ωB97M-V//r2SCAN+rVV10 predicts that the reaction O-H* + Mo(NtBu)2(NMe2)2 → O-Mo(NtBu)(NHtBu)(NMe2)2* (Mo(NtBu)2(NMe2)2 = bis(tert-butylimido)bis(dimethylamido)molybdenum) on amorphous SiO2 with 4.1 OH per nm² (1.45 nm² cell) (remark: r2SCAN+rVV10 missed its lab check on barriers; a lower path may exist; one patch of a glass that a learned potential made; the reference surface relaxed to a lower form; the slab has a lower form) has a ΔE‡ relative to the separated reactants of -1.14 eV.